Computed values

[DFT-r2SCAN] Y5Ge3C (10-11) in P63/mcm (remark: perhaps lowered by a distortion): E_surf = 1.1 J m⁻²
[DFT-r2SCAN] Mg35Se in Cm: magnetization M = 0.0 μB per atom
[RPBE] Pt3Te8 (10-11) in R-3: E_surf = 0.1 J m⁻²
[r2SCAN+rVV10] AlHg8SbSi2Te16 in P-4: magnetization M = 0.0 μB per atom
[DFT-r2SCAN] ZnRb2SiH6 in P63mc: density = 2.18 g/cm3, E_hull (compound itself excluded from the hull) = 43 meV per atom, E_coh per atom = 2.35 eV per atom
[r2SCAN+rVV10] BiLaSe (001) in P4/nmm: E_surf = 0.7 J m⁻²
[r2SCAN+rVV10] RhHg24Mg7Se32 in P-43m: calculated energy gap = 0.0 eV
[r2SCAN+U] Fe2Ba3O7 in I4/mmm (remark: the magnetic order is undecided): magnetization M = 0.7 μB per atom
[B3LYP] Cu15Si8O24I in P1: density = 4.21 g/cm3
[DFT-HSE06] Hf2TiSnO8 in P2: calculated E_g (direct) = 5.08 eV
[DFT-HSE06] SnS2O8 in Pa-3, carriers: electrons: minimum eigenvalue of the electron effective mass tensor at the HSE06 level = 0.38 m₀, HSE06 electron effective mass along the heaviest direction = 0.38 m₀, assured DOS mass m_d* for electrons from HSE06 = 0.37 m₀, HSE06 Fermi surface complexity factor for electrons = 1, assured electron Fermi-surface complexity factor N_v*K* at the HSE06 level = 1, min[E_CB2(k) − E_CB1(k)] for k near the CBM (HSE06) = 2.58 eV
[DFT-r2SCAN] Ni5PtZn2 in I4/mmm, (101) surface: E_surf = 1.7 J m⁻²